Q: What does PET-OMat-S (machine-learned potential) give for rhombohedral Al₂PAs (R3m)?
A: The elastic stiffness c44 is 37.81 GPa, the isotropic Poisson ratio (VRH) is 0.257, the Vickers hardness predicted by an empirical model is 6.449 GPa, the polycrystalline longitudinal elastic wave velocity vl is 6.605 km s⁻¹, the transverse acoustic velocity vT in polycrystalline form is 3.777 km s⁻¹ and the Debye temperature from elastic constants is 444.8 K.